Calculated properties

Task: estimate the HISS result for neutral palladium on the gold site (PdAu) in PdAuO2 in P63/mmc (32-atom cell) (remark: doubtful: the cells may be in different spin or electronic states, so their differences needn't come from the stated change).
Answer: density of electronic states g(E) within roughly 0.4 eV on either side of the Fermi level 0.379 states/eV per atom

Task: estimate the WC result for a neutral tin vacancy defect (VSn) in ZnSn4 in C2/c (30-atom cell).
Answer: density of electronic states g(E) within roughly 0.4 eV on either side of the Fermi level 0.474 states/eV per atom